Relaxed structures from a DFT study of N2H4 adsorbed on bare Cu(100)

They can include metastable forms and reference structures, such as a clean host or a free molecule. Learned potentials proposed many of the starting structures, and made any amorphous part.

A slab (Cu64H4N2), relaxed in r2SCAN+rVV10 with the first 32 atoms held:
70
Lattice="10.07 0 0 0 10.07 0 0 0 22" pbc="T T F"
Cu 1.259 1.259 5
Cu 3.776 1.259 5
Cu 6.294 1.259 5
Cu 8.811 1.259 5
Cu 1.259 3.776 5
Cu 3.776 3.776 5
Cu 6.294 3.776 5
Cu 8.811 3.776 5
Cu 1.259 6.294 5
Cu 3.776 6.294 5
Cu 6.294 6.294 5
Cu 8.811 6.294 5
Cu 1.259 8.811 5
Cu 3.776 8.811 5
Cu 6.294 8.811 5
Cu 8.811 8.811 5
Cu 0 0 6.78
Cu 2.518 0 6.78
Cu 5.035 0 6.78
Cu 7.553 0 6.78
Cu 0 2.518 6.78
Cu 2.518 2.518 6.78
Cu 5.035 2.518 6.78
Cu 7.553 2.518 6.78
Cu 0 5.035 6.78
Cu 2.518 5.035 6.78
Cu 5.035 5.035 6.78
Cu 7.553 5.035 6.78
Cu 0 7.553 6.78
Cu 2.518 7.553 6.78
Cu 5.035 7.553 6.78
Cu 7.553 7.553 6.78
Cu 1.256 1.256 8.573
Cu 3.777 1.257 8.571
Cu 6.298 1.264 8.57
Cu 8.809 1.263 8.573
Cu 1.254 3.777 8.567
Cu 3.782 3.777 8.567
Cu 6.298 3.774 8.573
Cu 8.808 3.774 8.574
Cu 1.274 6.309 8.591
Cu 3.763 6.309 8.593
Cu 6.294 6.288 8.566
Cu 8.811 6.288 8.566
Cu 1.275 8.8 8.598
Cu 3.758 8.798 8.599
Cu 6.295 8.815 8.563
Cu 8.812 8.816 8.567
Cu 2.516 0.037 10.319
Cu 5.044 0 10.294
Cu 10.064 0 10.304
Cu 0.003 2.519 10.31
Cu 2.518 2.523 10.308
Cu 5.033 2.517 10.31
Cu 7.552 2.517 10.316
Cu 0.002 5.037 10.305
Cu 2.517 5 10.297
Cu 5.035 5.036 10.305
Cu 7.553 5.038 10.312
Cu 5.074 7.554 10.296
Cu 7.552 7.553 10.308
Cu 10.032 7.551 10.294
Cu 7.551 10.067 10.31
Cu 2.513 7.546 10.443
N 2.523 7.554 12.514
H 3.97 8.918 12.548
H 2.951 6.679 12.816
H 1.551 7.543 12.808
N 3.143 8.71 13.107
H 3.449 8.494 14.052

A slab (Cu64H4N2), relaxed in rev-vdW-DF2 with the first 32 atoms held:
70
Lattice="10.204 0 0 0 10.204 0 0 0 22.2926" pbc="T T F"
Cu 1.276 1.276 5.067
Cu 3.826 1.276 5.067
Cu 6.378 1.276 5.067
Cu 8.928 1.276 5.067
Cu 1.276 3.826 5.067
Cu 3.826 3.826 5.067
Cu 6.378 3.826 5.067
Cu 8.928 3.826 5.067
Cu 1.276 6.378 5.067
Cu 3.826 6.378 5.067
Cu 6.378 6.378 5.067
Cu 8.928 6.378 5.067
Cu 1.276 8.928 5.067
Cu 3.826 8.928 5.067
Cu 6.378 8.928 5.067
Cu 8.928 8.928 5.067
Cu 0 0 6.87
Cu 2.551 0 6.87
Cu 5.102 0 6.87
Cu 7.653 0 6.87
Cu 0 2.551 6.87
Cu 2.551 2.551 6.87
Cu 5.102 2.551 6.87
Cu 7.653 2.551 6.87
Cu 0 5.102 6.87
Cu 2.551 5.102 6.87
Cu 5.102 5.102 6.87
Cu 7.653 5.102 6.87
Cu 0 7.653 6.87
Cu 2.551 7.653 6.87
Cu 5.102 7.653 6.87
Cu 7.653 7.653 6.87
Cu 1.268 1.277 8.671
Cu 3.835 1.274 8.671
Cu 6.38 1.273 8.684
Cu 8.926 1.279 8.685
Cu 1.286 3.843 8.7
Cu 3.814 3.839 8.695
Cu 6.384 3.815 8.669
Cu 8.928 3.819 8.675
Cu 1.303 6.377 8.726
Cu 3.799 6.379 8.726
Cu 6.379 6.381 8.665
Cu 8.927 6.375 8.665
Cu 1.288 8.916 8.695
Cu 3.816 8.912 8.7
Cu 6.378 8.936 8.675
Cu 8.922 8.94 8.669
Cu 0.003 -0.001 10.439
Cu 2.55 0.039 10.439
Cu 2.553 2.512 10.439
Cu 0.006 2.556 10.443
Cu 5.1 2.552 10.439
Cu 7.654 2.554 10.449
Cu 5.151 5.095 10.405
Cu 7.654 5.105 10.44
Cu 10.164 5.105 10.434
Cu 5.141 7.651 10.434
Cu 7.652 7.651 10.44
Cu 10.154 7.66 10.404
Cu 5.097 10.2 10.443
Cu 7.652 10.201 10.449
Cu 2.532 5.008 10.554
Cu 2.57 7.747 10.554
N 2.811 5.702 12.55
N 2.28 7.052 12.548
H 3.838 5.781 12.575
H 1.253 6.974 12.565
H 2.497 5.163 13.368
H 2.588 7.591 13.369

A slab (Cu64H4N2), relaxed in vdW-DF2 with the first 32 atoms held:
70
Lattice="10.6168 0 0 0 10.6168 0 0 0 23.1946" pbc="T T F"
Cu 1.327 1.327 5.271
Cu 3.981 1.327 5.271
Cu 6.636 1.327 5.271
Cu 9.289 1.327 5.271
Cu 1.327 3.981 5.271
Cu 3.981 3.981 5.271
Cu 6.636 3.981 5.271
Cu 9.289 3.981 5.271
Cu 1.327 6.636 5.271
Cu 3.981 6.636 5.271
Cu 6.636 6.636 5.271
Cu 9.289 6.636 5.271
Cu 1.327 9.289 5.271
Cu 3.981 9.289 5.271
Cu 6.636 9.289 5.271
Cu 9.289 9.289 5.271
Cu 0 0 7.148
Cu 2.655 0 7.148
Cu 5.308 0 7.148
Cu 7.963 0 7.148
Cu 0 2.655 7.148
Cu 2.655 2.655 7.148
Cu 5.308 2.655 7.148
Cu 7.963 2.655 7.148
Cu 0 5.308 7.148
Cu 2.655 5.308 7.148
Cu 5.308 5.308 7.148
Cu 7.963 5.308 7.148
Cu 0 7.963 7.148
Cu 2.655 7.963 7.148
Cu 5.308 7.963 7.148
Cu 7.963 7.963 7.148
Cu 1.317 1.328 9.015
Cu 3.992 1.326 9.015
Cu 6.639 1.324 9.033
Cu 9.287 1.331 9.034
Cu 1.339 4 9.049
Cu 3.967 3.998 9.048
Cu 6.644 3.967 9.013
Cu 9.289 3.971 9.021
Cu 6.638 6.64 9.009
Cu 9.289 6.632 9.009
Cu 1.342 9.273 9.049
Cu 3.97 9.271 9.05
Cu 6.637 9.3 9.021
Cu 9.282 9.305 9.014
Cu 1.363 6.637 9.093
Cu 3.946 6.635 9.093
Cu 0.002 -0.001 10.85
Cu 5.308 2.655 10.849
Cu 5.375 5.298 10.811
Cu 10.568 5.309 10.843
Cu 5.358 7.962 10.843
Cu 10.552 7.973 10.812
Cu 2.654 0.051 10.852
Cu 2.655 2.602 10.851
Cu 0.005 2.658 10.853
Cu 7.964 2.657 10.861
Cu 7.967 5.31 10.85
Cu 7.959 7.962 10.85
Cu 5.305 10.613 10.853
Cu 7.962 10.614 10.861
Cu 2.622 5.169 10.97
Cu 2.688 8.101 10.971
N 2.928 5.945 13.054
H 3.946 6.031 13.084
H 1.371 7.235 13.09
N 2.388 7.322 13.056
H 2.625 5.426 13.883
H 2.694 7.838 13.885

A slab (Cu64H4N2), relaxed in RPBE with the first 32 atoms held:
70
Lattice="10.3882 0 0 0 10.3882 0 0 0 22.6952" pbc="T T F"
Cu 1.299 1.299 5.158
Cu 3.895 1.299 5.158
Cu 6.493 1.299 5.158
Cu 9.089 1.299 5.158
Cu 1.299 3.895 5.158
Cu 3.895 3.895 5.158
Cu 6.493 3.895 5.158
Cu 9.089 3.895 5.158
Cu 1.299 6.493 5.158
Cu 3.895 6.493 5.158
Cu 6.493 6.493 5.158
Cu 9.089 6.493 5.158
Cu 1.299 9.089 5.158
Cu 3.895 9.089 5.158
Cu 6.493 9.089 5.158
Cu 9.089 9.089 5.158
Cu 0 0 6.994
Cu 2.598 0 6.994
Cu 5.194 0 6.994
Cu 7.792 0 6.994
Cu 0 2.598 6.994
Cu 2.598 2.598 6.994
Cu 5.194 2.598 6.994
Cu 7.792 2.598 6.994
Cu 0 5.194 6.994
Cu 2.598 5.194 6.994
Cu 5.194 5.194 6.994
Cu 7.792 5.194 6.994
Cu 0 7.792 6.994
Cu 2.598 7.792 6.994
Cu 5.194 7.792 6.994
Cu 7.792 7.792 6.994
Cu 1.291 1.3 8.826
Cu 3.904 1.297 8.827
Cu 6.496 1.296 8.84
Cu 9.087 1.301 8.84
Cu 6.499 3.884 8.825
Cu 9.09 3.888 8.831
Cu 6.494 6.496 8.82
Cu 9.089 6.49 8.82
Cu 6.494 9.098 8.83
Cu 9.084 9.102 8.825
Cu 1.312 3.914 8.859
Cu 3.881 3.911 8.854
Cu 1.329 6.492 8.885
Cu 3.866 6.494 8.885
Cu 1.313 9.075 8.854
Cu 3.883 9.072 8.859
Cu 0.003 -0.001 10.615
Cu 2.596 0.038 10.614
Cu 0.005 2.601 10.619
Cu 2.598 2.559 10.614
Cu 5.192 2.598 10.615
Cu 7.792 2.601 10.626
Cu 5.245 5.187 10.58
Cu 7.793 5.197 10.615
Cu 10.349 5.196 10.608
Cu 5.235 7.79 10.607
Cu 7.79 7.789 10.615
Cu 10.339 7.798 10.581
Cu 5.189 10.385 10.619
Cu 7.791 10.385 10.626
Cu 2.583 5.107 10.75
Cu 2.612 7.879 10.75
N 2.863 5.813 12.845
N 2.343 7.173 12.847
H 3.886 5.886 12.856
H 1.32 7.101 12.866
H 2.567 5.288 13.677
H 2.646 7.698 13.677
